adsorbate-free InN(10-10), reaction C3H8(g) → CH(CH3)2* + H* (dissociative adsorption; CH(CH3)2 goes to the In atom and H to the N atom) at two bonded surface atoms (bare In and bare N), 1.61 nm² surface cell | r²SCAN+rVV10 | length of the newly formed C-In bond in the product 2.19 Å | length of the newly formed H-N bond in the product 1.02 Å